Simulation summary

[PBEsol on HSE06 geometries] wurtzite gallium nitride, As-Fe pair (As(N)–Fe(Ga)), charge 0, spin 5/2, about C3v symmetry, nucleus: Ga with 4 N at 1.94 to 1.96 Å, 3.22 Å from the atom with the most spin, mean of 6 alike: quadrupole coupling eQVzz/h of ⁶⁹Ga = 5.36 MHz, net spin on the atom (in its Voronoi cell) = 0.013 electrons